Compound & Space group & Theory & In$_{4}$N$_{3}$P–In$_{4}$As$_{3}$P mixing energy (Cm endmembers as reference) [meV/atom] \\
\hline
As$_{2}$In$_{4}$NP & Cm & HSE06 hybrid DFT & 98.03 \\